Calculated properties

DFT (r2SCAN) run on CoSi2 (space group Fm-3m, No. 225), silver substituting for cobalt, chemical potentials bounded by the elemental phases or spontaneous vacancy formation, competing compounds not considered (remark: not checked against measurements) finished: solution energy of Ag under Co-rich conditions, relative to bulk Ag = 2.85 eV, solution energy of Ag under Si-rich conditions, relative to bulk Ag = 1.62 eV
rev-vdW-DF2 on r²SCAN+rVV10 geometries run on sp²-bonded a-BN, one He atom, energetically preferred site in one glass model, centered 2.76 Å from the nearest atom of the unperturbed network, closest approach He–B at 2.76 Å (remark: not checked against measurements; the glass is a bond-switching model) finished: incorporation energy relative to the isolated gas species (negative if bound) = -0.02 eV
PBEsol on r²SCAN geometries run on MoC (space group P-6m2, No. 187), copper substituting for molybdenum (remark: not checked against measurements) finished: solution energy of Cu relative to bulk Cu and bulk Mo = 4.16 eV
optB86b-vdW on r²SCAN geometries run on TiAlN2 (space group I41/amd, No. 141), nickel interstitial defect, atomically ordered alloy (remark: not checked against measurements) finished: solution energy of Ni relative to bulk Ni = 5.96 eV
PBEsol on rescaled r²SCAN geometries run on W (space group Pm-3n, No. 223), oxygen interstitial defect, most favorable site, O 5-fold coordinated to W, μ_O referenced to H2O consumed and H2 formed (remark: the same calculation in r2SCAN missed its lab check on heats of solution) finished: energy of solution ΔE_sol (ZPE not included) = 2.04 eV, ZPE-corrected solution energy (ZPE from r2SCAN) = 1.85 eV
PBEsol on r²SCAN geometries run on Ti5Si3 (space group P63/mcm), Au on Ti's site, the lowest of the inequivalent sites, rich limits set by the pure elements or spontaneous vacancies, ignoring other compounds (remark: not checked against measurements) finished: solution energy of Au under Ti-rich conditions, relative to bulk Au = 1.22 eV, solution energy of Au under Si-rich conditions, relative to bulk Au = -0.12 eV
DFT (r2SCAN) run on TaSi2 (space group P6222, No. 180), manganese substituting for tantalum, chemical potentials bounded by the elemental phases or spontaneous vacancy formation, competing compounds not considered (remark: not checked against measurements) finished: solution energy of Mn under Ta-rich conditions, relative to bulk Mn = 1.54 eV, solution energy of Mn under Si-rich conditions, relative to bulk Mn = 0.17 eV
DD-PBE0 on r²SCAN geometries run on extra zinc atom in organosilicate glass (SiCOH) in which every Si bears one methyl group, charge state +2, EF at midgap, averaged over the lowest-energy site of each cell (remark: not checked against measurements; the glass is a bond-switching model) finished: solution energy relative to an isolated Zn atom = 1.41 eV